Within Boltzmann equation in r2SCAN+U, Ca2NiWO6 (P21/c) is found to have a share of the lattice thermal conductivity that is tunnelling between modes at 300 K by the Boltzmann equation in r2SCAN+U of 9.37 % and a mean width of the phonons, as a share of their frequency, at 300 K by the Boltzmann equation in r2SCAN+U of 2.10 %.

Within Boltzmann equation in r2SCAN+U, rhombohedral Mn3NiLi2O8 (No. 166) is found to have a share of the lattice thermal conductivity that is tunnelling between modes at 300 K by the Boltzmann equation in r2SCAN+U of 1.00 % and a mean width of the phonons, as a share of their frequency, at 300 K by the Boltzmann equation in r2SCAN+U of 0.60 %.